Ni1 Ta1 Ti1 (space group No. 70); r2SCAN meta-GGA; electronic density of states at the Fermi level N(E_F) 0.91 per eV per atom
Cu1 Ge1 In1 Se4 (space group No. 82); r2SCAN+rVV10; ⟨V_Bader⟩(Cu) 15.3 Å3; ⟨V_Bader⟩(In) 20.8 Å3; ⟨V_Bader⟩(Ge) 16.0 Å3; ⟨V_Bader⟩(Se) 30.9 Å3
Ag2 Ba3 Pt2 Zn4 (space group No. 164); r2SCAN meta-GGA; volume-normalized absorption cross section of a small nanosphere in water (400–700 nm) 24 μm²/μm³; volume-normalized absorption cross section of a small nanosphere in water (700–1350 nm) 7.1 μm²/μm³
O4 Se1 Si1 Y2 (space group No. 57); r2SCAN meta-GGA; G 66.3 GPa; modulus of elasticity in tension 167 GPa; Poisson's ratio 0.26; theoretical density 5.14 g cm⁻³; bulk modulus B 117 GPa; Ranganathan–Ostoja-Starzewski anisotropy index 0.10 [observed: density 5.187 g/cm³ (orthorhombic, calculated from X-ray cell)]
Na2 Ni1 O8 Se2 (space group No. 2); r2SCAN+U; total magnetic moment per atom 0.15 μ_B/atom
HfZrO4 (space group I41/a); HSE06 hybrid DFT; calculated VBM–CBM gap 5.98 eV
Ge6 La4 Mg5 (space group No. 36); r2SCAN meta-GGA; ⟨V_Bader⟩(La) 24.2 Å3; ⟨V_Bader⟩(Mg) 7.4 Å3; ⟨V_Bader⟩(Ge) 39.3 Å3
C18H22N4O8 (space group No. 2); r2SCAN+rVV10; G 8.0 GPa; modulus of elasticity in tension 20.8 GPa; Poisson's ratio 0.30; theoretical density 1.54 g cm⁻³; bulk modulus B 13.9 GPa; Ranganathan–Ostoja-Starzewski anisotropy index 4.8
Bi1 Cu2 La1 O2 S2 (space group No. 99); r2SCAN meta-GGA; Bi 6p electron count per atom (filled states) 1.4; occupied Bi 6p band center relative to the valence band maximum -5.09 eV; Cu 3d electron count per atom (filled states) 9.8; occupied Cu 3d band center relative to the valence band maximum -1.98 eV; O 2p electron count per atom (filled states) 4.8; occupied O 2p band center relative to the valence band maximum -4.00 eV
BaRhP (space group Cmce); r2SCAN meta-GGA; electronic density of states at the Fermi level N(E_F) 0.79 per eV per atom
Co1 S3 Sb1 (space group No. 62); r2SCAN with spin–orbit coupling; spin splitting of the valence band 0.00 meV; VB spin-splitting coefficient α 0.00 eV Å; conduction-band spin splitting 0.00 meV; conduction-band spin-splitting coefficient α 0.00 eV Å
H1 O7 P2 Tl1 (space group No. 14); r2SCAN meta-GGA; m*_h,b 4.1 m₀; hole effective mass at 4° from the normal to the ab plane 11 m₀; hole effective mass m_h* at 4° from [100] 41 m₀
Al1 In1 Se2 (space group No. 15); r2SCAN+rVV10; elastic constant C44 11.2 GPa; elastic constant C55 21.1 GPa; elastic constant C66 13.4 GPa; elastic constant C15 -9.2 GPa; elastic constant C25 -6.0 GPa; elastic constant C35 -12.5 GPa
Li2 Ni3 O8 Rh1 (space group No. 12); HSE06 hybrid DFT; calculated VBM–CBM gap 1.19 eV
As2 O7 Rb4 (space group No. 5); r2SCAN with spin–orbit coupling; spin splitting of the valence band 0.00 meV; conduction-band spin splitting 0.00 meV
β-LiSn; r2SCAN meta-GGA; incompressibility 39 GPa